Computed values

r2SCAN run on amorphous InGaZnO4 generated with a cooling rate of 270 K/ps, In atom (bonded to 5 O; 3.39 Å from the defect) at an O vacancy holding one H (charge +1; as H on metal; the missing O was bonded to 1 In, 1 Ga and 2 Zn; nearest metals Zn at 1.6 Å, In at 2.2 Å, Zn at 2.6 Å, Ga at 3.1 Å and In at 3.4 Å) (remark: not checked against measurements; a learned potential made the glass; includes a lasting rearrangement of the glass; without the cell's charged background, about 0.2 eV higher per unit of positive charge; with the core hole its sign may differ) finished: initial-state ΔBE(In 1s) vs. the In mean in the defect-free film = 0.24 eV, initial-state In 1s core-level binding energy shift relative to the same atom in the defect-free structure = -0.09 eV